Calculated properties

Q: What does r²SCAN with HSE06 band edges give for interstitial Pd in alpha-quartz SiO2 (P3221) (remark: a lower state may be missing)?
A: The zero-phonon line for hole capture in charge state 0 is 4.25 eV, the E_rel (h⁺ capture at q = 0) is 1.63 eV, the avg. phonon energy (h⁺ capture at q = 0) is 60 meV, the lower limit of the Huang-Rhys parameter for hole capture at q = 0 is 27.1, the classical NMP hole-capture barrier (initial charge state 0) is 1.06 eV and the full width at half maximum of the emission band at 300 K for hole capture at charge 0 is 0.81 eV.

Q: What does rev-vdW-DF2 give for the reaction CH3C* → CH3* + C* on Si-terminated hexagonal MoSi2(10-11) (remark: this method missed its lab check)?
A: The E_TS − E_IS, with the adsorbed reactant as initial state is 1.96 eV.

Q: What does r2SCAN give for an O atom (bonded to 3 In and 1 Ga; 2.93 Å from the defect) at an O vacancy holding one H (charge +1; as H on metal; the missing O was bonded to 3 In and 1 Ga; nearest metals Ga at 2.0 Å, In at 2.3 Å, In at 2.4 Å, In at 2.5 Å and In at 2.9 Å) in amorphous InGaZnO_x (In/Ga/Zn molar ratio 3/1/1) (remark: not checked against measurements; a learned potential made the glass; without the cell's charged background, about 0.2 eV higher per unit of positive charge; with the core hole its sign may differ)?
A: The ΔE_B(O 1s, initial state) with respect to the pristine-film O average is 0.94 eV and the initial-state oxygen 1s core-electron binding energy minus that of the same atom without the defect is 0.16 eV.

Q: What does scalar-relativistic ωB97M-V give for a single gas-phase pair of neutral Fe and Cs atoms (ΔE = E_pair − ΣE_atom, lowest electronic state identified) (remark: not checked against measurements)?
A: The interatomic potential at 0.7 Å is 671.3 eV, the interatomic potential at 0.8 Å is 413.9 eV, the interatomic potential at 0.9 Å is 254.8 eV, the interatomic potential at 1 Å is 157.4 eV, the interatomic potential at 1.1 Å is 100.0 eV and the interatomic potential at 1.2 Å is 65.62 eV.

Task: estimate the binary-encounter-Bethe (BEB) theory on Hartree-Fock orbitals with an ωB97M-V threshold result for gaseous GaCl(OEt) (name: chloro(ethoxo)gallium) (remark: not checked against measurements).
Answer: total ionisation cross section σ_ion for 10 eV electrons 0.123 Å², total ionisation cross section σ_ion for 12 eV electrons 0.318 Å², total ionisation cross section σ_ion for 15 eV electrons 1.47 Å², total ionisation cross section σ_ion for 20 eV electrons 4.17 Å², total ionisation cross section σ_ion for 30 eV electrons 8.12 Å² and total ionisation cross section σ_ion for 50 eV electrons 11.6 Å²

Q: What does r²SCAN+rVV10//rev-vdW-DF2 give for atomic hydrogen adsorbed on rhodium (111) with hydrogen preadsorbed at 7.9 atoms/nm² (supercell area of 1.01 nm²) (remark: the same calculation in rev-vdW-DF2 missed its lab check on clean surfaces; the slab's lower magnetic state isn't used)?
A: The formation energy w.r.t. H2 gas is -0.56 eV and the adsorption energy relative to that on the clean surface (positive = destabilized) is 0.07 eV.

Task: estimate the PBEsol result for Ca and Zr co-doped wurtzite AlN (16.7% and 16.7% of cation sites, respectively) ((0001) film, ε_xx = ε_yy = +2%, single SQS cell (Al32Ca8Zr8N48)) (remark: not checked against measurements).
Answer: ε_⊥^S (static, E ⊥ c) 11.16 and static k value along c at fixed strain 15.04

Task: estimate the r²SCAN+rVV10//rev-vdW-DF2 result for CH3C(CH3)O* on Ni(111) (remark: the same calculation in rev-vdW-DF2 missed its lab check).
Answer: surface binding energy of the adsorbate, E_b (negative if bound) -1.10 eV and formation energy referenced to gas-phase CH4, H2O and H2 2.14 eV